First-principles data

Task: estimate the r2SCAN result for the (102) surface plane of Al$_{4}$BiSb$_{3}$ (space group No. 121) (remark: on (102), with the saddle 0.08 eV below the gas).
Answer: NH$_{3}$ dissociation barrier starting from the gas-phase molecule at the r2SCAN level 0.00 eV

Task: estimate the r2SCAN result for La$_{2}$Ti$_{3}$O$_{9}$ (space group No. 8).
Answer: mass per unit volume 5.36 g/cm^3, energy relative to competing phases 29 meV/atom and cohesive energy per atom 6.94 eV/atom